Computed values

According to GGA-PBEsol, AlSc₂YN₄ in P2/m (uniaxial strain ε = -1.5% along [010]) has a strain energy of 2.856 meV atom⁻¹ and a stress along the uniaxial loading direction (positive for tension) of -5.295 GPa. At the MACE-MPA-0+D3(BJ) (machine-learned potential) level, Ga₇InSe₈ in P3m1 (-1.5% biaxial strain parallel to (0001)) shows a strain energy of 3.775 meV atom⁻¹ and an average in-plane normal stress (+ tensile, − compressive) of -1.645 GPa. According to MACE-MPA-0+D3(BJ) (machine-learned potential), Al₄PSb₃ in Pmm2 (-1% biaxial strain parallel to (001)) has a strain energy of 1.335 meV atom⁻¹ and an average in-plane normal stress (+ tensile, − compressive) of -0.820 GPa. At the rigid-ion Morse (force field) level, Cu2O in Pn-3m (-1.2% biaxial strain in the (110) plane) shows a strain energy of 0.799 meV atom⁻¹ and an average in-plane normal stress (+ tensile, − compressive) of -0.801 GPa. According to SevenNet-0+D3(BJ) (machine-learned potential), Cd₄Zn₂SeTe₅ in Pmm2 (+2.4% biaxial strain parallel to (010)) has a strain energy of 6.405 meV atom⁻¹ and an average in-plane normal stress (+ tensile, − compressive) of 1.353 GPa. According to GGA-PBEsol, Al2NP in P3m1 (+2.4% uniaxial strain along [1-100]) has a strain energy of 3.976 meV atom⁻¹ and a stress along the uniaxial loading direction (positive for tension) of 3.546 GPa. According to GGA-PBEsol, Al₂LuLaO₆ in R32 (uniaxial strain ε = +1% along [0001]) has a strain energy of 0.998 meV atom⁻¹ and a stress along the uniaxial loading direction (positive for tension) of 3.359 GPa. According to PET-MAD-S 1.6 (machine-learned potential), Al₅Ga₃Sr₂ in P2 (under uniaxial strain of -3.6% in the [001] direction, other dimensions fixed) has a strain energy of 10.35 meV atom⁻¹ and a stress along the uniaxial loading direction (positive for tension) of -4.491 GPa. According to PBE+D4, InGa3Se2S2 in P3m1 (-2.25% biaxial strain in the (0001) plane, other dimensions held) has a strain energy of 9.593 meV atom⁻¹ and an average in-plane normal stress (+ tensile, − compressive) of -2.967 GPa. According to non-SCC DFTB (tight binding), alpha-quartz SiO2 in P3121 (-3% biaxial strain in the (0001) plane) has a strain energy of 5.602 meV atom⁻¹ and an average in-plane normal stress (+ tensile, − compressive) of -2.608 GPa. At the PET-OMat-S (machine-learned potential) level, HfZr in P-6m2 (+1.5% biaxial strain in the (0001) plane) shows a strain energy of 5.930 meV atom⁻¹ and an average in-plane normal stress (+ tensile, − compressive) of 2.718 GPa. According to GFN1-xTB (tight binding), Ga₃P₂As in P3m1 (+0.8% biaxial strain parallel to (0001)) has a strain energy of 1.258 meV atom⁻¹ and an average in-plane normal stress (+ tensile, − compressive) of 1.072 GPa.